First-principles data

Formula  Symmetry  Case  Method  Remark  Result
N2 Nb1 Zr1  #51  O dopant on a N site (next to 2 Nb and 4 Zr), 25% O  WC  -  density of electronic states g(E) within roughly 0.4 eV on either side of the Fermi level 0.310 states/eV per atom
Ba2HfNbO6  P4/mmm  neutral Ba vacancy, 30-atom cell  DFT (LDA)  -  density of electronic states g(E) within roughly 0.4 eV on either side of the Fermi level 0.092 states/eV per atom
Ag1 As2 Cu1 S2  #31  neutral Cu on the S site (next to 3 Ag and 1 As), 24-atom cell  DFT-PBE  -  density of electronic states g(E) within roughly 0.4 eV on either side of the Fermi level 0.176 states/eV per atom
Co3 Cu3 Sn2  #25  -  DFT-PBE  -  density of electronic states g(E) within roughly 0.4 eV on either side of the Fermi level 0.885 states/eV per atom; spin polarization near EF -42.01 %; maximum local spin moment 1.026 μ_B
ordered Zn0.5Cd0.5Ni2O4  #216  -  DFT (LDA)  -  density of electronic states g(E) within roughly 0.4 eV on either side of the Fermi level 0.599 states/eV per atom; spin polarization near EF 58.41 %; maximum local spin moment 0.662 μ_B
NaCl-type LaSe  -  neutral N interstitial, 32-atom cell  DFT (LDA)  -  density of electronic states g(E) within roughly 0.4 eV on either side of the Fermi level 0.498 states/eV per atom
NbWSe4  P-6m2  In substituting for W, 1 in 4  DFT (LDA)  doubtful  density of electronic states g(E) within roughly 0.4 eV on either side of the Fermi level 0.659 states/eV per atom
VOCl  -  sheet  DFT (LDA)  -  density of electronic states g(E) within roughly 0.4 eV on either side of the Fermi level 0.775 states/eV per atom; spin polarization near EF 95.12 %; maximum local spin moment 1.852 μ_B